PBE gives the (100) face of ZrGa2-type Al2Ti (5.9 Å film) a surface energy of 1.73 J/m2.

r2SCAN+rVV10 predicts that the (100) face of GeSn [C2/m] (5.4 Å film) (remark: doubtful: it includes the strain energy of another functional's geometry) has a surface energy of 0.60 J/m2.

r2SCAN predicts that the (11-20) face of AlAs4Ga3 [P3m1] (4.0 Å film) has a surface energy of 0.57 J/m2.

SevenNet-l3i5 (machine-learned potential) gives the (11-20) face of BiLi2NbO6 [R-3] (10.5 Å film) a surface energy of 0.80 J/m2.